DFT results

Rb2CeScS4 (space group P2/m, No. 10)
functional: r²SCAN+rVV10
mean atomic volume: 26.8 A^3/atom